Relaxed structures from a DFT study of monolayer PtS2 on a polar monolayer of CuBiP2S6; √3×√3 on 1×1 cells, rotated by 30°, the polar layer strained to fit

They can include metastable forms, forms that only their symmetry keeps from distorting, and reference structures, such as a clean host or a free molecule. Many lattices were held, and may come from another functional.

A free-standing sheet (1 Bi, 1 Cu, 2 P and 6 S atoms), relaxed in r2SCAN+rVV10:
10
Lattice="5.2909 -3.0547 0 5.2909 3.0547 0 0 0 18" pbc="T T F"
S 5.018 -1.145 7.252
S 1.79 -0.718 7.252
S 3.774 1.864 7.252
P 0 0 7.815
Bi 7.055 0 8.693
P 0 0 10.087
Cu 3.527 0 10.38
S 6.913 -2.007 10.753
S 8.864 0.881 10.753
S 5.387 1.127 10.753

A free-standing sheet (1 Bi, 1 Cu, 2 P and 6 S atoms), relaxed in rev-vdW-DF2:
10
Lattice="5.3198 -3.0714 0 5.3198 3.0714 0 0 0 18" pbc="T T F"
S 5.021 -1.144 7.243
S 1.819 -0.705 7.243
S 3.8 1.849 7.243
P 0 0 7.797
Bi 7.093 0 8.675
P 0 0 10.084
Cu 3.547 0 10.406
S 6.949 -1.998 10.76
S 8.895 0.875 10.76
S 5.434 1.123 10.76

A free-standing sheet (1 Bi, 1 Cu, 2 P, 3 Pt and 12 S atoms), loosely relaxed in rev-vdW-DF2:
19
Lattice="5.3198 -3.0714 0 5.3198 3.0714 0 0 0 24" pbc="T T F"
S 5.575 -1.226 7.186
S 8.914 -0.702 7.186
S 6.79 1.928 7.186
P 7.093 0 7.738
Bi 3.547 0 8.612
P 7.093 0 10.026
Cu 0 0 10.375
S 7.214 -1.947 10.705
S 5.346 0.869 10.705
S 8.719 1.078 10.705
S 3.551 -2.049 14.316
S 1.77 1.02 14.316
S 5.318 1.028 14.316
Pt 0 0 15.571
Pt 3.547 0 15.564
Pt 7.093 0 15.561
S 5.321 -1.02 16.815
S 8.863 -1.025 16.815
S 7.096 2.045 16.815

A free-standing sheet (1 Bi, 1 Cu, 2 P, 3 Pt and 12 S atoms), loosely relaxed in rev-vdW-DF2:
19
Lattice="5.3198 -3.0714 0 5.3198 3.0714 0 0 0 24" pbc="T T F"
S 5.574 -1.225 7.478
S 8.914 -0.703 7.478
S 6.792 1.928 7.478
P 7.093 0 8.029
Bi 3.547 0 8.906
P 7.093 0 10.318
Cu 0 0 10.651
S 7.209 -1.95 10.993
S 5.346 0.875 10.993
S 8.724 1.076 10.993
S 1.77 -1.021 14.025
S 5.318 -1.028 14.025
S 3.551 2.048 14.025
Pt 3.547 -2.048 15.273
Pt 1.773 1.024 15.273
Pt 5.32 1.024 15.273
S 0 0 16.524
S 3.547 0 16.524
S 7.093 0 16.525

A free-standing sheet (1 Bi, 1 Cu, 2 P, 3 Pt and 12 S atoms), loosely relaxed in rev-vdW-DF2:
19
Lattice="5.3198 -3.0714 0 5.3198 3.0714 0 0 0 24" pbc="T T F"
S 5.574 -1.225 7.494
S 8.914 -0.702 7.494
S 6.791 1.928 7.494
P 7.093 0 8.046
Bi 3.547 0 8.921
P 7.093 0 10.336
Cu 0 0 10.656
S 7.208 -1.951 11.008
S 5.346 0.876 11.008
S 8.726 1.075 11.008
S 1.767 -1.016 14.01
S 5.317 -1.033 14.01
S 3.556 2.05 14.01
Pt 7.093 0 15.246
Pt 0 0 15.266
Pt 3.547 0 15.252
S 7.098 -2.042 16.507
S 5.322 1.017 16.507
S 8.859 1.025 16.507

A free-standing sheet (1 Bi, 1 Cu, 2 P, 3 Pt and 12 S atoms), loosely relaxed in rev-vdW-DF2:
19
Lattice="5.3198 -3.0714 0 5.3198 3.0714 0 0 0 24" pbc="T T F"
S 5.579 -1.228 7.47
S 8.914 -0.697 7.47
S 6.786 1.925 7.47
P 7.093 0 8.026
Bi 3.547 0 8.876
P 7.093 0 10.316
Cu 0 0 10.844
S 7.235 -1.948 10.993
S 5.335 0.851 10.993
S 8.709 1.097 10.993
S 0 0 14.007
S 3.547 0 14.011
S 7.093 0 14.015
Pt 3.546 -2.047 15.259
Pt 1.774 1.024 15.259
Pt 5.319 1.023 15.259
S 1.775 -1.025 16.51
S 5.32 -1.022 16.51
S 3.545 2.047 16.51

A free-standing sheet (1 Bi, 1 Cu, 2 P, 3 Pt and 12 S atoms), loosely relaxed in rev-vdW-DF2:
19
Lattice="5.3198 -3.0714 0 5.3198 3.0714 0 0 0 24" pbc="T T F"
S 5.575 -1.226 7.188
S 8.914 -0.702 7.188
S 6.791 1.928 7.188
P 7.093 0 7.739
Bi 3.547 0 8.615
P 7.093 0 10.027
Cu 0 0 10.378
S 7.214 -1.947 10.707
S 5.347 0.869 10.707
S 8.719 1.078 10.707
S 3.548 -2.048 14.313
S 1.773 1.023 14.313
S 5.319 1.025 14.313
Pt 1.773 -1.024 15.563
Pt 5.32 -1.024 15.563
Pt 3.547 2.048 15.563
S 0 0 16.812
S 3.547 0 16.813
S 7.093 0 16.813

A free-standing sheet (1 Bi, 1 Cu, 2 P, 3 Pt and 12 S atoms), relaxed in r2SCAN+rVV10:
19
Lattice="5.2909 -3.0547 0 5.2909 3.0547 0 0 0 24" pbc="T T F"
S 5.542 -1.196 7.469
S 8.847 -0.712 7.469
S 6.775 1.908 7.469
P 7.055 0 8.033
Bi 3.527 0 8.892
P 7.055 0 10.307
Cu 0 0 10.782
S 7.176 -1.928 10.975
S 5.324 0.859 10.975
S 8.664 1.069 10.975
S 0 0 14.015
S 3.527 0 14.021
S 7.055 0 14.026
Pt 1.764 -1.018 15.263
Pt 5.291 -1.017 15.263
Pt 3.527 2.036 15.263
S 3.525 -2.036 16.514
S 1.765 1.019 16.514
S 5.291 1.016 16.514

A free-standing sheet (1 Bi, 1 Cu, 2 P, 3 Pt and 12 S atoms), loosely relaxed in rev-vdW-DF2:
19
Lattice="5.3198 -3.0714 0 5.3198 3.0714 0 0 0 24" pbc="T T F"
S 3.659 -1.949 7.494
S 1.802 0.877 7.494
S 5.178 1.072 7.494
Cu 7.093 0 7.86
P 3.547 0 8.166
Bi 0 0 9.581
P 3.547 0 10.459
S 8.567 -1.139 11.013
S 5.369 -0.707 11.013
S 7.342 1.846 11.013
S 7.079 -2.052 14.002
S 5.323 1.038 14.002
S 8.877 1.014 14.002
Pt 3.547 0 15.234
Pt 7.093 0 15.241
Pt 0 0 15.259
S 1.784 -1.027 16.498
S 5.317 -1.013 16.498
S 3.539 2.04 16.498

A free-standing sheet (1 Bi, 1 Cu, 2 P, 3 Pt and 12 S atoms), loosely relaxed in rev-vdW-DF2:
19
Lattice="5.3198 -3.0714 0 5.3198 3.0714 0 0 0 24" pbc="T T F"
S 3.662 -1.949 7.186
S 1.801 0.875 7.186
S 5.177 1.074 7.186
Cu 7.093 0 7.542
P 3.547 0 7.86
Bi 0 0 9.273
P 3.547 0 10.149
S 8.562 -1.144 10.702
S 5.368 -0.7 10.702
S 7.35 1.844 10.702
S 1.772 -1.024 14.319
S 5.32 -1.025 14.319
S 3.547 2.049 14.319
Pt 3.547 -2.048 15.569
Pt 1.773 1.024 15.569
Pt 5.32 1.024 15.569
S 0 0 16.818
S 3.547 0 16.818
S 7.093 0 16.818

A free-standing sheet (1 Bi, 1 Cu, 2 P, 3 Pt and 12 S atoms), loosely relaxed in rev-vdW-DF2:
19
Lattice="5.3198 -3.0714 0 5.3198 3.0714 0 0 0 24" pbc="T T F"
S 3.662 -1.95 7.446
S 1.801 0.875 7.446
S 5.177 1.075 7.446
Cu 7.093 0 7.803
P 3.547 0 8.118
Bi 0 0 9.535
P 3.547 0 10.406
S 8.558 -1.142 10.958
S 5.372 -0.698 10.958
S 7.35 1.84 10.958
S 0 0 14.047
S 3.547 0 14.064
S 7.093 0 14.059
Pt 1.772 -1.024 15.304
Pt 5.32 -1.025 15.304
Pt 3.547 2.048 15.304
S 3.546 -2.047 16.555
S 1.774 1.024 16.555
S 5.319 1.023 16.555

A free-standing sheet (1 Bi, 1 Cu, 2 P, 3 Pt and 12 S atoms), loosely relaxed in rev-vdW-DF2:
19
Lattice="5.3198 -3.0714 0 5.3198 3.0714 0 0 0 24" pbc="T T F"
S 3.662 -1.949 7.179
S 1.801 0.875 7.179
S 5.177 1.074 7.179
Cu 7.093 0 7.535
P 3.547 0 7.853
Bi 0 0 9.266
P 3.547 0 10.142
S 8.561 -1.144 10.694
S 5.368 -0.699 10.694
S 7.35 1.844 10.694
S 5.322 -1.027 14.327
S 8.868 -1.02 14.327
S 7.089 2.047 14.327
Pt 0 0 15.58
Pt 3.547 0 15.573
Pt 7.093 0 15.578
S 3.546 -2.045 16.826
S 1.776 1.023 16.826
S 5.318 1.022 16.826

A free-standing sheet (1 Bi, 1 Cu, 2 P, 3 Pt and 12 S atoms), loosely relaxed in rev-vdW-DF2:
19
Lattice="5.3198 -3.0714 0 5.3198 3.0714 0 0 0 24" pbc="T T F"
S 3.66 -1.949 7.465
S 1.802 0.876 7.465
S 5.178 1.072 7.465
Cu 7.093 0 7.828
P 3.547 0 8.137
Bi 0 0 9.551
P 3.547 0 10.431
S 8.569 -1.139 10.986
S 5.368 -0.709 10.986
S 7.342 1.848 10.986
S 7.087 -2.049 14.032
S 5.321 1.029 14.032
S 8.87 1.02 14.032
Pt 1.773 -1.024 15.28
Pt 5.32 -1.024 15.28
Pt 3.546 2.048 15.28
S 0 0 16.53
S 3.547 0 16.531
S 7.093 0 16.53

A free-standing sheet (1 Bi, 1 Cu, 2 P, 3 Pt and 12 S atoms), relaxed in r2SCAN+rVV10:
19
Lattice="5.2909 -3.0547 0 5.2909 3.0547 0 0 0 24" pbc="T T F"
S 3.625 -1.93 7.458
S 1.807 0.881 7.458
S 5.15 1.049 7.458
Cu 7.055 0 7.836
P 3.527 0 8.12
Bi 0 0 9.523
P 3.527 0 10.392
S 8.533 -1.144 10.951
S 5.324 -0.709 10.951
S 7.306 1.853 10.951
S 0 0 14.042
S 3.527 0 14.057
S 7.055 0 14.052
Pt 3.528 -2.037 15.293
Pt 1.763 1.018 15.293
Pt 5.291 1.019 15.293
S 1.765 -1.018 16.543
S 5.29 -1.017 16.543
S 3.527 2.035 16.543

A free-standing sheet (1 Bi, 1 Cu, 2 P, 3 Pt and 12 S atoms), relaxed in rev-vdW-DF2:
19
Lattice="5.3198 -3.0714 0 5.3198 3.0714 0 0 0 24" pbc="T T F"
S 5.579 -1.229 7.506
S 8.915 -0.697 7.506
S 6.786 1.926 7.506
P 7.093 0 8.058
Bi 3.547 0 8.916
P 7.093 0 10.348
Cu 0 0 10.883
S 7.237 -1.947 11.027
S 5.335 0.849 11.027
S 8.708 1.098 11.027
S 0 0 13.968
S 3.547 0 13.974
S 7.093 0 13.98
Pt 1.774 -1.024 15.217
Pt 5.32 -1.023 15.217
Pt 3.546 2.047 15.217
S 3.544 -2.046 16.471
S 1.775 1.025 16.471
S 5.32 1.021 16.471

A free-standing sheet (1 Bi, 1 Cu, 2 P, 3 Pt and 12 S atoms), relaxed in rev-vdW-DF2:
19
Lattice="5.3198 -3.0714 0 5.3198 3.0714 0 0 0 24" pbc="T T F"
S 3.662 -1.95 7.492
S 1.8 0.875 7.492
S 5.177 1.075 7.492
Cu 7.093 0 7.853
P 3.547 0 8.162
Bi 0 0 9.582
P 3.547 0 10.45
S 8.556 -1.142 11.003
S 5.373 -0.696 11.003
S 7.35 1.838 11.003
S 0 0 13.996
S 3.547 0 14.015
S 7.093 0 14.01
Pt 3.547 -2.048 15.251
Pt 1.773 1.023 15.251
Pt 5.32 1.025 15.251
S 1.775 -1.024 16.503
S 5.319 -1.022 16.503
S 3.546 2.046 16.503

A free-standing sheet (1 Bi, 1 Cu, 2 P and 6 S atoms), relaxed in optB86b-vdW:
10
Lattice="5.3158 -3.0691 0 5.3158 3.0691 0 0 0 18" pbc="T T F"
S 5.017 -1.141 7.246
S 1.819 -0.705 7.246
S 3.796 1.846 7.246
P 0 0 7.798
Bi 7.088 0 8.679
P 0 0 10.083
Cu 3.544 0 10.381
S 6.947 -1.998 10.758
S 8.889 0.877 10.758
S 5.428 1.121 10.758

A free-standing sheet (1 Bi, 1 Cu, 2 P, 3 Pt and 12 S atoms), relaxed in optB86b-vdW:
19
Lattice="5.3158 -3.0691 0 5.3158 3.0691 0 0 0 24" pbc="T T F"
S 5.572 -1.228 7.5
S 8.909 -0.698 7.5
S 6.782 1.926 7.5
P 7.088 0 8.052
Bi 3.544 0 8.913
P 7.088 0 10.339
Cu 0 0 10.832
S 7.228 -1.947 11.018
S 5.331 0.853 11.018
S 8.704 1.095 11.018
S 0 0 13.974
S 3.544 0 13.98
S 7.088 0 13.986
Pt 1.773 -1.023 15.225
Pt 5.316 -1.022 15.225
Pt 3.543 2.045 15.225
S 3.542 -2.045 16.478
S 1.774 1.024 16.478
S 5.316 1.021 16.478

A free-standing sheet (1 Bi, 1 Cu, 2 P, 3 Pt and 12 S atoms), relaxed in optB86b-vdW:
19
Lattice="5.3158 -3.0691 0 5.3158 3.0691 0 0 0 24" pbc="T T F"
S 3.657 -1.95 7.491
S 1.799 0.877 7.491
S 5.176 1.073 7.491
Cu 7.088 0 7.874
P 3.544 0 8.161
Bi 0 0 9.575
P 3.544 0 10.446
S 8.55 -1.139 10.997
S 5.37 -0.697 10.997
S 7.343 1.836 10.997
S 0 0 13.996
S 3.544 0 14.015
S 7.088 0 14.01
Pt 3.545 -2.047 15.252
Pt 1.771 1.023 15.252
Pt 5.316 1.024 15.252
S 1.774 -1.023 16.505
S 5.315 -1.022 16.505
S 3.543 2.045 16.505
